Calculations on Zn5Ga4Al (Pmmn) with r2SCAN yield an electrons per atom (filled shells, Al 3p) of 2.5 and a band centre from the Fermi level (filled shells, Al 3p) of -4.01 eV.

Calculations on TlAlSi3O8 (P-1) with r2SCAN yield an electrons per atom (filled shells, Si 3p) of 0.9, a band centre from the valence band top (filled shells, Si 3p) of -4.62 eV, an electrons per atom (filled shells, O 2p) of 5.2 and a band centre from the valence band top (filled shells, O 2p) of -2.72 eV.